Ti2FeN (space group No. 194) | r2SCAN | energy of formation: -0.92 eV per atom